{"compound": "Be₂N₂Sr", "space_group": "I4/mcm", "system": "Srᵢ", "method": "r2SCAN with HSE06 band edges", "transition level above valence band (+2/+1) [eV]": 2.50, "transition level below conduction band (+2/+1) [eV]": 0.56, "transition level above valence band (+1/0) [eV]": 2.95, "transition level below conduction band (+1/0) [eV]": 0.12}